ωB97M-V/SMD//B3LYP-D4 gives the aqueous cleavage of the Si-N bond of Si(NH2)3-NHSi(NH2)3 (a cluster model of silicon nitride) by HF with H3O⁺ (3 further explicit waters, etchant at 1 mol/L, its parts already together, associative path) (remark: this method missed its lab check) a Gibbs energy of the seventh transition state relative to the separated reactants (H transfer, 25 °C) of -118.6 kJ/mol, a Gibbs energy of the seventh intermediate relative to the separated reactants (adduct, 25 °C) of -133.2 kJ/mol, a Gibbs energy of the eighth transition state relative to the separated reactants (Si-N breaks, 25 °C) of -114.8 kJ/mol and a Gibbs energy of the product complex relative to the separated reactants (25 °C) of -166.8 kJ/mol.
r2SCAN-D4/SMD//B3LYP-D4 gives the aqueous Si(CH₃)(NH₂)₂-NHSiH₃ + HF reaction (Si–N cleavage, SiCN cluster model) (3 additional explicit H₂O, etchant at 1 mol L⁻¹, associative reaction path) (remark: this method missed its lab check) a Gibbs energy of the seventh transition state relative to the separated reactants (Si-N breaks, 25 °C) of -6.5 kJ/mol and a Gibbs energy of the product complex relative to the separated reactants (25 °C) of -72.7 kJ/mol.
r2SCAN-D4/SMD//B3LYP-D4 predicts that the aqueous cleavage of the Si-N bond of Si(NH2)F2-NH2 (a cluster model of silicon nitride) by F⁻ (3 further explicit waters, etchant at 1 mol/L, associative path) (remark: this method missed its lab check) has a Gibbs energy of the seventh transition state relative to the separated reactants (Si-N breaks, 25 °C) of -6.3 kJ/mol and a Gibbs energy of the product complex relative to the separated reactants (25 °C) of -69.9 kJ/mol.
ωB97M-V/C-PCM//B3LYP-D4 predicts that Si–N bond cleavage by F⁻ in the silicon nitride cluster model Si(NH₂)F₂-NHSiH₃ in aqueous solution (3 additional explicit H₂O, etchant at 1 mol L⁻¹, associative reaction path) (remark: this method missed its lab check) has a Gibbs energy of the seventh transition state relative to the separated reactants (Si-N breaks, 25 °C) of 12.0 kJ/mol and a Gibbs energy of the product complex relative to the separated reactants (25 °C) of -51.7 kJ/mol.
ωB97M-V/C-PCM//B3LYP-D4 gives the aqueous cleavage of the Si-N bond of Si(NH2)2(OH)-NHSiH3 (a cluster model of silicon nitride) by acetic acid (3 additional explicit H₂O, etchant at 1 mol L⁻¹, associative reaction path) (remark: this method missed its lab check) a Gibbs energy of the seventh transition state relative to the separated reactants (Si-N breaks, 25 °C) of 25.4 kJ/mol and a Gibbs energy of the product complex relative to the separated reactants (25 °C) of -34.1 kJ/mol.
ωB97M-V/SMD//B3LYP-D4 predicts that the aqueous cleavage of the Si-O bond of SiF3-OSi(NH2)3 (a cluster model of silicon oxynitride) by HF2⁻ (3 further explicit waters, etchant at 1 mol/L, associative path) (remark: this method missed its lab check) has a Gibbs energy of the seventh transition state relative to the separated reactants (Si-O breaks, 25 °C) of -16.3 kJ/mol and a Gibbs energy of the product complex relative to the separated reactants (25 °C) of -59.0 kJ/mol.
PBE0-D3(BJ)/SMD//B3LYP-D4 gives the aqueous cleavage of the Si-N bond of Si(NH2)3-N(SiH3)2 (a cluster model of silicon nitride) by water (helped by NH4⁺) (3 additional explicit H₂O, etchant at 1 mol L⁻¹, associative reaction path) (remark: this method missed its lab check) a Gibbs energy of the seventh transition state relative to the separated reactants (Si-N breaks, 25 °C) of 22.3 kJ/mol and a Gibbs energy of the product complex relative to the separated reactants (25 °C) of -61.9 kJ/mol.
ωB97M-V/SMD//B3LYP-D4 gives the aqueous cleavage of the Si-N bond of Si(NHSiH3)2F-NHSiH3 (a cluster model of silicon nitride) by water (helped by H3PO4) (3 further explicit waters, etchant at 1 mol/L, associative path) (remark: this method missed its lab check) a Gibbs energy of the seventh transition state relative to the separated reactants (H transfer, 25 °C) of 15.8 kJ/mol, a Gibbs energy of the seventh intermediate relative to the separated reactants (adduct, 25 °C) of 12.8 kJ/mol, a Gibbs energy of the eighth transition state relative to the separated reactants (Si-N breaks, 25 °C) of 24.4 kJ/mol and a Gibbs energy of the product complex relative to the separated reactants (25 °C) of -24.5 kJ/mol.
ωB97M-V/SMD//B3LYP-D4 predicts that H₂PO₄⁻-assisted hydrolysis of the Si–N bond in Si(NH₂)₃-NH₂ (a silicon nitride cluster model) in aqueous solution (3 additional explicit H₂O, etchant at 1 mol L⁻¹, associative reaction path) (remark: this method missed its lab check) has a Gibbs energy of the seventh transition state relative to the separated reactants (Si-N breaks, 25 °C) of -17.5 kJ/mol and a Gibbs energy of the product complex relative to the separated reactants (25 °C) of -78.1 kJ/mol.